Computed values

compound & symmetry & theory & result & experiment \\
\hline
Mn$_3$Ni$_8$Cu$_2$Ga$_3$ & Pmmm, No. 47 & r2SCAN meta-GGA & density 8.61 g/cm³; cohesive energy 4.23 eV/atom; states at Fermi level 0.372 per eV per atom & - \\
La2O2Te & I4/mmm & r2SCAN meta-GGA & density 6.47 g/cm³; cohesive energy 6.47 eV/atom & - \\
tantalum dioxybromide & Cmcm, No. 63 & r2SCAN+rVV10 & density 7.11 g/cm³; energy above competing phases -15 meV/atom; cohesive energy 6.41 eV/atom & - \\
LiNi(SeO$_4$)$_2$ & P-1, No. 2 & r2SCAN meta-GGA & density 4.22 g/cm³; energy above competing phases 55 meV/atom; cohesive energy 3.77 eV/atom & - \\
zinc germanium nitride & Pmc2$_1$, No. 26 & r2SCAN meta-GGA & density 6.09 g/cm³; cohesive energy 4.04 eV/atom & - \\
rubidium tetrafluoroaluminate & Cmcm, No. 63 & r2SCAN+rVV10 & density 3.58 g/cm³; energy above competing phases 30 meV/atom; cohesive energy 5.02 eV/atom & - \\
K2BaSnSe4 & Fddd, #70 & DFT (PBE) & density 3.82 g/cm³; energy above competing phases 20 meV/atom; cohesive energy 3.33 eV/atom & K2BaSnSe4 (trigonal): density = 4.142 g/cm³ (single crystal, 153 K, calculated from X-ray cell) \\
CePd4Al8 & I4/mmm, #139 & DFT (PBE) & density 6.02 g/cm³; energy above competing phases 38 meV/atom; cohesive energy 4.28 eV/atom; states at Fermi level 0.81 per eV per atom & - \\
tetragonal chromium monoboride & - & r2SCAN meta-GGA & density 6.33 g/cm³; energy above competing phases -66 meV/atom; cohesive energy 5.26 eV/atom; states at Fermi level 0.47 per eV per atom & density = 6200 kg/m³ (tetragonal) \\
TiVMn & Cmcm, No. 63 & r2SCAN meta-GGA & density 5.91 g/cm³; energy above competing phases 30 meV/atom; cohesive energy 4.31 eV/atom; states at Fermi level 0.59 per eV per atom & - \\
MgMn$_6$Sn$_6$ & P6/mmm, No. 191 & r2SCAN meta-GGA & density 6.97 g/cm³; energy above competing phases 37 meV/atom; cohesive energy 3.17 eV/atom; states at Fermi level 0.50 per eV per atom & - \\
ε-iron(III) oxide & - & r2SCAN+U+rVV10 & density 5.01 g/cm³; energy above competing phases 41 meV/atom & Fe2O3 (hematite, R-3c): density = 5.26 g/cm³ (from specific gravity) \\
KCoS$_2$ & I-4m2, No. 119 & r2SCAN meta-GGA & density 3.10 g/cm³; cohesive energy 3.64 eV/atom; states at Fermi level 0.657 per eV per atom & - \\
Hg3Se2Br2 & I213 & r2SCAN+D4 & density 7.37 g/cm³; energy above competing phases -50 meV/atom & Hg3Se2Br2 (phase not stated): density = 7.6 g/cm³ \\
BeMo$_2$O$_4$ & Ima2, No. 46 & r2SCAN+U & density 6.27 g/cm³; energy above competing phases 128 meV/atom & - \\
Li$_5$SiN$_3$ & Imm2, No. 44 & r2SCAN meta-GGA & density 2.30 g/cm³; energy above competing phases 35 meV/atom; cohesive energy 3.85 eV/atom & Li5SiN3 (cubic, Ia-3): density = 2.21 g/cm³ (X-ray) \\